Simulation summary

With DFT (LDA), we obtain for tetragonal ZrMnPt$_2$ (I4/mmm) (remark: doubtful: it includes the strain energy of another functional's geometry) a formation energy of -0.6 eV per atom.
Calculations on I$_{\mathrm{Ge}}^{0}$ in triclinic CsGeBrI$_2$ (P1) (30-atom supercell) with DFT-HSE06 yield a calculated widest gap near the Fermi level of 0.219 eV and a calculated gap between filled and empty levels of 0.000 eV.
With DFT-HSE06, we obtain for Ta2W6NbMo (Amm2) a calculated band gap of 0.0 eV.
With DFT-r2SCAN, we obtain for hexagonal La$_6$GaSn$_2$ (10-10) (P-62m) (14.1 Å thick film) a surface energy of 0.9 J/m².
With DFT-PBEsol, we obtain for Ge$_{\mathrm{Sb}}$ in orthorhombic Y$_3$SbO$_7$ (Cmcm) (1 in every 4 substituted) (remark: doubtful: the moment doesn't fit the electron count, so bands are partly filled on this k-mesh) a net spin moment of the cell of 0.642 μB and a largest spin moment on one atom of 0.112 μB.
With DFT-PBEsol, we obtain for As$_{\mathrm{Se}}$ in a sheet of bismuth selenobromide (1 in every 12 substituted) a net spin moment of the cell of 1 μB and a largest spin moment on one atom of 0.242 μB.
With DFT-HSE06, we obtain for tetragonal K$_3$OBr (P4/mbm) a calculated smallest direct gap of 2.142 eV.
Calculations on trigonal Zn$_2$Al$_3$ (11-20) (P-3m1) (9.8 Å thick film) with DFT-HSE06 yield a work function of 4.2 eV.
With DFT-PBEsol, we obtain for Pd$_{\mathrm{Ru}}$ in tetragonal Ti$_2$WRu (P4/mmm) (dopant: Pd, 25%) a density of states within about 0.4 eV of the Fermi level of 0.781 states/eV per atom.
With DFT-HSE06, we obtain for the (100) surface of Hf3Al2 (P42/mnm) (3.7 Å film) a calculated band gap of 0.0 eV.
Calculations on tetragonal Sc$_4$SbTe$_3$ (I4/mmm) with DFT-r2SCAN yield a density of states within about 0.2 eV of the Fermi level of 0.635 states/eV per atom.
With r2SCAN+SOC, we obtain for the (100) surface of BaPdSiGe2 (I4mm) (4.5 Å film) a work function of 3.5 eV.
Calculations on Ru$_{\mathrm{Mg}}$ in tetragonal magnesium acetylide (P4$_2$/mnm) (dopant: Ru, 25%) with DD-r2SCANH (remark: doubtful: the moment doesn't fit the electron count, so bands are partly filled on this k-mesh) yield a calculated widest gap near the Fermi level of 0.203 eV, a calculated gap between filled and empty levels of 0.000 eV, a net spin moment of the cell of 0.667 μB and a largest spin moment on one atom of 0.708 μB.
With DFT-r2SCAN, we obtain for monoclinic Rb$_2$CaBr$_4$ (1 0 0) (C2/m) (12.2 Å thick film) an ionization energy of 6.2 eV.
With DFT (LDA), we obtain for orthorhombic SrPbCuO$_2$F$_2$ (Cmcm) a density of states within about 0.4 eV of the Fermi level of 0.229 states/eV per atom.
With DFT-r2SCAN, we obtain for tetragonal Pd$_2$AgGa (1 1 0) (P4/mmm) (4.1 Å thick film) (remark: doubtful) a density of states within about 0.2 eV of the Fermi level of 0.485 states/eV per atom.
Calculations on rhombohedral Fe$_2$RuB$_3$ (R32) with PET-OMat-S (machine-learned potential) yield a formation energy of -0.2 eV per atom.
With HISS, we obtain for Hg substituting for Cd in Cd2Zn2SSe3 (Amm2) (1 in 8) a calculated widest gap near the Fermi level of 2.160 eV and a calculated gap between filled and empty levels of 2.160 eV.
With DFT-r2SCAN, we obtain for Vac$_{\mathrm{S}}^{0}$ (site 4 of 4) in a sheet of W$_2$MoS$_4$Te$_2$ (27 atoms per supercell, pure elements as reference) a formation energy of 3.5 eV.
Calculations on a film with its surfaces parallel to the (110) planes of Sr$_3$Zn$_2$Sn$_4$ (ca. 9 Å thick, in the ordered crystal's own setting, outermost Sn sites occupied by Si) with DFT-r2SCAN yield a work function of 3.0 eV.
With BEEF-vdW, we obtain for orthorhombic uranium monosilicide (0 1 0) (Pnma) (3.5 Å thick film) (remark: doubtful: it includes the strain energy of another functional's geometry) a surface energy of 1.1 J/m².
Calculations on BeAg₂SnTe₄(100) (I4̄2m) (9.1 Å thick) with DFT-HSE06 yield a calculated smallest direct gap of 1.035 eV.
With DFT-HSE06, we obtain for Ge substituting for C (site 1 of 2) in Hf8C3N4 (C2/m) (1 in 6) a substitution energy of 4.4 eV.
Calculations on NaSrGaF6 (P312) with SevenNet-0 (machine-learned potential) yield a shear modulus (Hill average) of 23.89 GPa, a Young's modulus (Hill average) of 62.37 GPa, an elastic constant C11 of 85.89 GPa, an elastic constant C12 of 41.46 GPa, an elastic constant C13 of 40.70 GPa and an elastic constant C33 of 67.20 GPa.
With DFT-HSE06, we obtain for orthorhombic Hf$_3$NiGe$_2$ (1 0 0) (Pnma) (5.3 Å thick film) (remark: doubtful: it includes the strain energy of another functional's geometry) a surface energy of 2.0 J/m².
Calculations on cubic zirconium dodecaboride (0 0 1) (Fm-3m) (3.7 Å thick film) with DFT-r2SCAN yield a density of states within about 0.2 eV of the Fermi level of 0.464 states/eV per atom.
Calculations on triclinic Ga$_5$Al$_3$P$_5$As$_3$ (P1) with DFT-r2SCAN yield a lattice constant a of 3.914 Å, a lattice constant b of 6.781 Å and a lattice constant c of 13.24 Å.
Calculations on the (100) surface of Y2RhNiAl (Imm2) (4.1 Å film) with mBEEF (remark: doubtful: it includes the strain energy of another functional's geometry) yield a surface energy of 1.3 J/m².
With DFT-HSE06, we obtain for a neutral Zn vacancy (site 1 of 8) in Zn8S3Te5 (Pm) (32-atom cell) a calculated widest gap near the Fermi level of 1.795 eV and a calculated gap between filled and empty levels of 0.000 eV.
With DFT-PBEsol, we obtain for Vac$_{\mathrm{Zr}}^{0}$ in monoclinic ZrAsS (C2/m) (30 atoms per supercell, pure elements as reference) a formation energy of 6.1 eV.
With DFT-PBEsol, we obtain for B$_{\mathrm{Ge}}$ in monoclinic GeCu$_2$O$_4$ (C2/c) (1 in every 4 substituted) (remark: doubtful: it relaxed to a cell whose proportions differ from the given one's by over 8%) a substitution energy of -0.2 eV.
Calculations on hexagonal LiBaBi (11-20) (P6$_3$/mmc) (7.5 Å thick film) with DFT-HSE06 yield an ionization energy of 3.5 eV.